First-principles data

With r2SCAN meta-GGA, we obtain for the Nb<sub>3</sub>Ni<sub>2</sub>(110) surface in I4/mmm, no. 139 (4.5 Å film) a surface energy per unit area of 2.14 J m-2. With SOGGA, we obtain for the In<sub>2</sub>Se(110) surface in C2/m, no. 12 (7.8 Å film) (remark: doubtful: it includes the strain energy of another functional's geometry) a surface energy per unit area of 0.35 J m-2. With MS-PBEl, we obtain for the (010) surface of InAl2NAs2 in Cm (7.5 Å film) (remark: doubtful: it includes the strain energy of another functional's geometry) a surface energy per unit area of 0.42 J m-2. With HSE06 hybrid DFT, we obtain for the (001) surface of LaPdIn2 in Cmcm (18.7 Å film) (remark: doubtful: it includes the strain energy of another functional's geometry) a surface energy per unit area of 1.07 J m-2. Calculations on the Pt<sub>2</sub>Cu(001) surface in I4/mmm, no. 139 (22.3 Å film) with MEAM (force field) yield a surface energy per unit area of 2.08 J m-2. With DFT (PBEsol), we obtain for the Cs<sub>2</sub>TcF<sub>6</sub>(11-20) surface in P-3m1, no. 164 (9.3 Å film) a surface energy per unit area of 0.27 J m-2. Calculations on the (101) surface of PrAgSb2 in P4/nmm (4.0 Å film) with PET-OMat-S (machine-learned potential) yield a surface energy per unit area of 0.73 J m-2. With vdW-DF2, we obtain for the Pd<sub>5</sub>Se(010) surface in C2/m, no. 12 (8.7 Å film) (remark: doubtful: it includes the strain energy of another functional's geometry) a surface energy per unit area of 0.62 J m-2. With PET-MAD-S 1.6 (machine-learned potential), we obtain for the Ti<sub>2</sub>PtSi<sub>2</sub>(100) surface in P4/mbm, no. 127 (6.2 Å film) a surface energy per unit area of 2.11 J m-2. Calculations on the CsTiSeS<sub>2</sub>(100) surface in P-1, no. 2 (16.1 Å film) with DFT (PBEsol) yield a surface energy per unit area of 0.32 J m-2. Calculations on the YNiGa<sub>2</sub>(001) surface in Cmcm, no. 63 (13.1 Å film) with SOGGA (remark: doubtful: it includes the strain energy of another functional's geometry) yield a surface energy per unit area of 1.80 J m-2. With r²SCAN+SOC, we obtain for the ZrTaC<sub>2</sub>(100) surface in P4/nmm, no. 129 (9.6 Å film) a surface energy per unit area of 3.32 J m-2. With r²SCAN+rVV10, we obtain for the KAgC<sub>2</sub>(110) surface in P4/mmm, no. 123 (12.0 Å film) a surface energy per unit area of 0.25 J m-2. With r2SCAN meta-GGA, we obtain for the Ti<sub>3</sub>AuAl<sub>2</sub>(100) surface in Cmmm, no. 65 (5.8 Å film) a surface energy per unit area of 1.84 J m-2. With PET-OMat-S (machine-learned potential), we obtain for the Pd<sub>8</sub>SbTe<sub>2</sub>(100) surface in C2/m, no. 12 (14.2 Å film) a surface energy per unit area of 0.45 J m-2. Calculations on the Ti<sub>2</sub>Cr<sub>2</sub>C<sub>3</sub>N(11-20) surface in R-3m, no. 166 (7.3 Å film) with HISS (remark: doubtful: it includes the strain energy of another functional's geometry) yield a surface energy per unit area of 2.75 J m-2. With DFT (PBEsol), we obtain for the BeHg<sub>4</sub>Te<sub>5</sub>(010) surface in Cm, no. 8 (6.7 Å film) a surface energy per unit area of 0.21 J m-2. Calculations on the ordered Ta<sub>0.8</sub>Nb<sub>0.2</sub>C(001) surface in I4/m, no. 87 (4.4 Å film) with r²SCAN+SOC (remark: doubtful: it includes the strain energy of another functional's geometry) yield a surface energy per unit area of 1.79 J m-2. With HISS, we obtain for the HfTa<sub>4</sub>Si<sub>3</sub>(101) surface in I4/mcm, no. 140 (6.8 Å film) (remark: doubtful: it includes the strain energy of another functional's geometry) a surface energy per unit area of 2.18 J m-2. Calculations on the (110) surface of IrRhNi2Al4 in P4/mmm (10.4 Å film) with HSE06 hybrid DFT (remark: doubtful: it includes the strain energy of another functional's geometry) yield a surface energy per unit area of 1.84 J m-2. With r²SCAN+D3(BJ), we obtain for the ordered MoSi<sub>0.5</sub>Ge<sub>1.5</sub>(010) surface in Cm, no. 8 (9.8 Å film) (remark: doubtful: it includes the strain energy of another functional's geometry) a surface energy per unit area of 2.64 J m-2. With r2SCAN meta-GGA, we obtain for the Sc<sub>3</sub>Co<sub>2</sub>Zn(101) surface in P4/mmm, no. 123 (5.9 Å film) (remark: doubtful: it includes the strain energy of another functional's geometry) a surface energy per unit area of 1.77 J m-2. Calculations on the ScHfIr<sub>2</sub>(100) surface in I4/mmm, no. 139 (6.6 Å film) with r²SCAN+D3(BJ) (remark: doubtful: it includes the strain energy of another functional's geometry) yield a surface energy per unit area of 2.37 J m-2. With DFT (PBEsol), we obtain for the CdSbO<sub>2</sub>Cl(010) surface in P2<sub>1</sub>/m, no. 11 (6.0 Å film) a surface energy per unit area of 0.52 J m-2.